PBEsol predicts that Al2BaGeO6 (R-3) has a mean electron effective mass of 0.48 electron masses.